According to r²SCAN+U, Ti3O4 in #14 has a magnetization M of 0.00 μB per atom.

At the r2SCAN level, HoRuGe in #62 (remark: 4f moments left out) shows a magnetization M of 0.00 μB per atom.

At the r2SCAN level, Cs2Hf7O15 in #12 shows a magnetization M of 0.00 μB per atom.

At the PBEsol level, PbCeTeO6 in #19 shows a magnetization M of 0.00 μB per atom.

At the r²SCAN+U level, LiBa4CrRe2O12 in #166 shows a magnetization M of 0.05 μB per atom.

According to r2SCAN, Hf3C2N in #164 has a magnetization M of 0.00 μB per atom.

According to r²SCANh, Ag3Sn2Si3P6 in #217 has a magnetization M of 0.00 μB per atom.

According to r2SCAN, MgCd4Ge2Te4Se3 in #156 has a magnetization M of 0.00 μB per atom.

According to r2SCAN, BeGaNS in Pca21 has a magnetization M of 0.00 μB per atom.

At the r2SCAN level, palladium ditelluride in #58 shows a magnetization M of 0.00 μB per atom.

According to r2SCAN, Sr3LaNi4H12 in #229 has a magnetization M of 0.00 μB per atom.

According to r²SCAN+rVV10, Ti3Ru3AsP2 in #143 has a magnetization M of 0.00 μB per atom.

According to r2SCAN, cesium aluminate in #64 has a magnetization M of 0.00 μB per atom.

At the r²SCAN+rVV10 level, Na5RhTi2Se8 in #12 shows a magnetization M of 0.00 μB per atom.

According to PBE0, RbScTi2O6 in #148 has a magnetization M of 0.00 μB per atom.

According to HSE06, Zn3Be2S5 in #4 has a magnetization M of 0.00 μB per atom.

According to HSEsol, SnTa2MoSe3S3 in #173 has a magnetization M of 0.00 μB per atom.

According to PBE0, AcZrNbO6 in #14 has a magnetization M of 0.00 μB per atom.

According to r2SCAN, Ti3B4C in #166 has a magnetization M of 0.00 μB per atom.

According to PBEsol, TiVRe2 in #225 has a magnetization M of 0.00 μB per atom.

At the r2SCAN level, SrPb2CdO6 in R3 shows a magnetization M of 0.00 μB per atom.

According to r²SCAN+rVV10, Ba8AgP5 in #17 has a magnetization M of 0.00 μB per atom.

According to r2SCAN, Li2PdH3 in #71 has a magnetization M of 0.00 μB per atom.

According to r2SCAN, B7O3N5 in R3m has a magnetization M of 0.00 μB per atom.

According to r²SCAN+rVV10, CdAl2GeN4 in Pmn21 has a magnetization M of 0.00 μB per atom.

At the HSEsol level, Ge11Si3Se20S8 in #16 shows a magnetization M of 0.00 μB per atom.

At the r2SCAN level, Li2Ni3SiO6 in #12 shows a magnetization M of 0.00 μB per atom.

According to r2SCAN, La2BiV3O12 in #15 has a magnetization M of 0.00 μB per atom.

According to r2SCAN, FeRuSi2 in #225 has a magnetization M of 0.00 μB per atom.

According to r²SCAN+U, α-MoO3 in Pnma has a magnetization M of 0.00 μB per atom.

According to HSE06, Ca2H2O in P-3m1 has a magnetization M of 0.00 μB per atom.

According to r2SCAN, Pr3Os4Ge13 in #223 (remark: 4f moments left out) has a magnetization M of 0.00 μB per atom.